Compound  Symmetry  System  Functional  Result
Sn₂Si₃CGe₄  Imm2  -  r²SCAN  unit-cell edge length a 3.880 Å; lattice parameter b 3.938 Å; cell parameter along the c axis 27.99 Å; mass density 4.847 g/cm^3; avg. NN distance r_NN 2.361 Å; d_min(C–first shell) 2.128 Å
Cr₆B₂Sn₅  Amm2  -  GGA-PBE  unit-cell edge length a 5.441 Å; lattice parameter b 11.61 Å; cell parameter along the c axis 6.684 Å
ordered ZrGe₀.₅Si₁.₅  C2/m  -  GGA-PBE  unit-cell edge length a 14.88 Å; lattice parameter b 3.732 Å; cell parameter along the c axis 7.434 Å; mass density 5.459 g/cm^3; avg. NN distance r_NN 2.586 Å; interaxial angle β in the conventional cell 90.01 deg
ScPb₂TaO₆  Amm2  +1% (001) biaxial strain  GGA-PBE  unit-cell edge length a 8.252 Å; lattice parameter b 5.906 Å; cell parameter along the c axis 5.908 Å; mass density 8.493 g/cm^3; avg. NN distance r_NN 2.055 Å; d_min(Pb–first shell) 2.407 Å
2H-WSSe  -  +2% (0001) biaxial strain  r2SCAN+D3(BJ)  unit-cell edge length a 3.297 Å; cell parameter along the c axis 12.61 Å; mass density 8.246 g/cm^3; avg. NN distance r_NN 2.464 Å; d_min(Se–first shell) 2.538 Å; maximum first-shell bond length around selenium 2.538 Å
LaLuY₂O₆  Pm  -  r²SCAN  unit-cell edge length a 5.870 Å; lattice parameter b 3.672 Å; cell parameter along the c axis 6.528 Å; mass density 6.936 g/cm^3; avg. NN distance r_NN 2.262 Å; interaxial angle β in the conventional cell 90.96 deg
SrLaCuO₄  Cmmm  -2.4% (001) biaxial strain  r²SCAN  unit-cell edge length a 5.289 Å; lattice parameter b 12.30 Å; cell parameter along the c axis 5.529 Å; mass density 6.540 g/cm^3; avg. NN distance r_NN 2.082 Å; d_min(La–first shell) 2.312 Å
Hf₂ZrVS₈  P3̄m1  -  PBE+D3(BJ)  unit-cell edge length a 3.536 Å; cell parameter along the c axis 22.61 Å; mass density 5.126 g/cm^3; avg. NN distance r_NN 2.503 Å
ordered Cd₀.₅Mg₀.₅S₀.₅Se₀.₅  P3m1  -  GGA-PBE  unit-cell edge length a 4.214 Å; cell parameter along the c axis 13.69 Å; mass density 3.907 g/cm^3; avg. NN distance r_NN 2.563 Å; d_min(Cd–first shell) 2.564 Å; maximum first-shell bond length around cadmium 2.634 Å
GaAl₂PAs₂  P3m1  pressurized to 2 GPa  GGA-PBEsol  unit-cell edge length a 3.931 Å; cell parameter along the c axis 9.617 Å; mass density 3.929 g/cm^3; avg. NN distance r_NN 2.392 Å; d_min(Ga–first shell) 2.418 Å; maximum first-shell bond length around gallium 2.427 Å
NdFe₆Te₈  R3̄  -  GGA-PBE  unit-cell edge length a 9.744 Å; cell parameter along the c axis 12.39 Å
Ta3Ge4Si2  C222  +1% uniaxial strain along [001]  r²SCAN  unit-cell edge length a 4.902 Å; lattice parameter b 8.488 Å; cell parameter along the c axis 6.747 Å; mass density 10.52 g/cm^3; avg. NN distance r_NN 2.619 Å; d_min(Ta–first shell) 2.634 Å
GaAlNP  R3m  -  GGA-PBE  unit-cell edge length a 3.549 Å; cell parameter along the c axis 17.54 Å; mass density 3.689 g/cm^3; avg. NN distance r_NN 2.050 Å; d_min(Ga–first shell) 2.133 Å; maximum first-shell bond length around gallium 2.355 Å
ordered Ge₀.₂₅Si₀.₇₅O₂  P2/m  -2.4% axial strain in the [100] direction  GGA-PBE  unit-cell edge length a 4.199 Å; lattice parameter b 2.767 Å; cell parameter along the c axis 8.716 Å; mass density 4.672 g/cm^3; avg. NN distance r_NN 1.808 Å; d_min(Ge–first shell) 1.861 Å
SnSi5C4Ge2  P3m1  -2.4% uniaxial strain along [1-100]  GGA-PBE  unit-cell edge length a 3.352 Å; cell parameter along the c axis 17.55 Å; mass density 4.342 g/cm^3; avg. NN distance r_NN 1.987 Å; d_min(Sn–first shell) 2.120 Å; maximum first-shell bond length around tin 2.126 Å
SnPbGe₂  P4̄m2  -  GGA-PBEsol  unit-cell edge length a 4.389 Å; cell parameter along the c axis 6.210 Å; mass density 6.540 g/cm^3; avg. NN distance r_NN 2.675 Å; d_min(Ge–first shell) 2.662 Å; maximum first-shell bond length around germanium 2.715 Å